Computed values

RuCo2PtSi8 (R3m) (under biaxial strain of -3% in the (0001) plane) was studied in SevenNet-0 (machine-learned potential), where its E_strained − E_unstrained equals 8.316 meV atom⁻¹ and its average of the two in-plane principal stresses (tension taken as positive) equals -3.305 GPa. TiV2Si2C5 (R3m) was studied in MACE-MPA-0 (machine-learned potential), where its ΔEf equals -0.1 eV/atom. Within DFT-PBEsol, HfZr2SnO8 (Amm2) (strained +4.5% in shear between [001] and [100]) is found to have an E_strained − E_unstrained of 0.219 meV atom⁻¹ and a σ_shear of 0.675 GPa. Within DFT-PBE, BeHgZn2S4 (P3m1) is found to have an elastic stiffness c13 of 41.20 GPa, an elastic stiffness c33 of 149.9 GPa, an elastic stiffness c44 of 26.44 GPa, a Poisson's ratio (Hill) of 0.308, a longitudinal sound velocity vl (polycrystalline) of 4.664 km s⁻¹ and a vt (polycrystal) of 2.455 km s⁻¹. WO3 (Pm-3m) (-2% biaxial strain in the (001) plane) was studied in DFT-PBE, where its E_strained − E_unstrained equals 26.15 meV atom⁻¹ and its average of the two in-plane principal stresses (tension taken as positive) equals -14.83 GPa. Within DFT-r2SCAN, PtMnFeO4 (Imma) is found to have a magnetization M of 0.1 μ_B/atom. Li4TiO4 (Cmcm) (strained +6.75% in shear between [001] and [010]) was studied in SevenNet-0 (machine-learned potential), where its E_strained − E_unstrained equals 5.871 meV atom⁻¹ and its σ_shear equals 2.704 GPa. Pb3SnTi2O9 (Cmmm) was studied in revPBE, where its average volume per atom equals 13 Å3/atom.